Computed values

Compound, Symmetry, Method, Volume [Å³ per atom]
Ba2O5SiSr, "I4/mcm, tetragonal", GGA-PBEsol, 15.7
NiTi2V, "P4/mmm, tetragonal", vdW-DF-cx, 13.8
AsBa2Mg4P2Sb, "I4mm, tetragonal", GGA-PBEsol, 29.6
half-Heusler BiRhTi, -, GGA-PBEsol, 19.8